Calculated properties

r²SCAN-L gives NbAg₄ (R3̄m) (remark: doubtful: it includes the strain energy of another functional's geometry) a heat of formation of 0.13 eV atom⁻¹.
HSE06+D3(BJ) gives Sn₂Pt₃S₅Se₅ (P3m1) (remark: doubtful: it includes the strain energy of another functional's geometry) a heat of formation of -0.47 eV atom⁻¹.
PBEsol predicts that Mg4ZnSe5 (R3m) has a heat of formation of -1.09 eV atom⁻¹.
r2SCAN predicts that AgOF (C2/m) has a heat of formation of -0.63 eV atom⁻¹.